Computed values

Formula	Space group	System	Functional	Remark	Bulk resistivity at room temperature [uOhm cm]	measured
Ir	-	-0.75% uniaxial strain along [111]	r2SCAN meta-GGA	-	4.6	unstrained Ir (fcc, Fm-3m): resistivity 4.7 μΩ cm (298 K)
intermetallic ScPt6Al	#123	-	r2SCAN meta-GGA	-	22.2	-
Zr4InAl	P-6m2	-	r2SCAN meta-GGA	-	79.9	-
HfPt7	Fm-3m	-	DFT (PBEsol)	-	13.6	-
intermetallic W5Mo3	#229	on the lattice of Ta5Mo3	r2SCAN meta-GGA	-	8.2	-
hafnium niobium nitride HfNbN2	#51	-	r2SCAN meta-GGA	-	33.7	-
Hf2Nb2Ga	I4/mmm	-	DFT (PBEsol)	-	30.3	-
intermetallic LaNi2Ga	#194	-	DFT (PBEsol)	-	28.6	-
tantalum niobium hafnium nitride Ta2NbHfN4	#25	-	r2SCAN meta-GGA	-	31.6	-
intermetallic Ba2ZnAl	#160	-	r2SCAN meta-GGA	-	116.6	-
intermetallic TiAl6	#12	-	DFT (PBEsol)	-	26.6	-
CaPd2Ag4	I4/mmm	-	DFT (PBEsol)	-	7.0	-
TaNb5	Cmmm	-	r2SCAN meta-GGA	-	23.1	-
titanium tantalum nitride TiTaN	#129	-	DFT (PBEsol)	-	30.7	-
TiTaWRh	F-43m	-	r2SCAN meta-GGA	-	15.0	-
YTi3Al8	R3m	-	DFT (PBEsol)	doubtful	45.8	-